First-principles data

Crystal & Space group & System & Method & W$_{ad}$ on Ag(111) (MLIP energies and geometry, not DFT-relaxed) [J/m2] \\
\hline
ZnIn$_2$SnO$_6$ & R3 & partner: Ag(111), face: (1 0 4) & a learned potential, on a structure that it relaxed and DFT didn't & 1.03 \\